* fluorite CaF2, interstitial silver (Ag_i): r2SCAN with HSE06 band edges (remark: a lower state may be missing; a further charge may be stable; the carriers may be the host's own; a charge may not be stable) most positive stable charge 2 e
* rock-salt PbSe in Fm-3m, P on Pb's site: HSE06 hybrid DFT (remark: this method missed its lab check) most positive stable charge 1 e, lowest charge state that is stable 0.00 e
* BiSbTe3 in P2/m, antimony-site strontium (Sr_Sb), ordered phase of the alloy: r2SCAN+rVV10 with HSE06 band edges (remark: this method missed its lab check) most positive stable charge 0.00 e, lowest charge state that is stable -1 e
* ordered Ga0.75Al0.25P in P-43m, gallium-site potassium (K_Ga), ordered phase of the alloy: HSE06 hybrid DFT (remark: a further charge may be stable) most positive stable charge 1 e, lowest charge state that is stable -2 e
* ordered In0.5Al0.5P in P-4m2, aluminum-site platinum (Pt_Al): HSE06 hybrid DFT most positive stable charge 1 e, lowest charge state that is stable -2 e
* Al7BN8 in Cm, interstitial Pt, an ordered alloy: HSE06 hybrid DFT (remark: a further charge may be stable; a lower state may be missing; this method missed its lab check) most positive stable charge 4 e, lowest charge state that is stable -2 e
* cubic SrTiO3, titanium-site calcium (Ca_Ti): r2SCAN with HSE06 band edges (remark: a further charge may be stable) most positive stable charge 0.00 e, lowest charge state that is stable -2 e
* tetragonal BaTiO3, barium-site scandium (Sc_Ba): r2SCAN with HSE06 band edges (remark: the perfect host is probably unstable at 0 K; a further charge may be stable; this method missed its lab check) most positive stable charge 1 e, lowest charge state that is stable 0.00 e